Calculated properties

The reaction O-HfBr3* + NH3 → O-HfBr2(NH2)* + HBr (co-reactant's ligand exchange; following O-H* + HfBr4 → O-HfBr3* + HBr; the grafted Hf is bonded to one O and one OH of the surface) on α-cristobalite SiO$_2$(101) with 4.9 Q3 silanols (single Si-OH) per nm² (1.63 nm² simulation cell) was studied in r²SCAN+rVV10, where its Bader net atomic charge on the reacting O atom, transition state equals -1.48 e, its Bader net atomic charge on the reacting Hf atom, transition state equals 2.52 e, its Bader net atomic charge on the reacting Br atom, transition state equals -0.37 e and its Bader net atomic charge on the reacting N atom, transition state equals -1.31 e.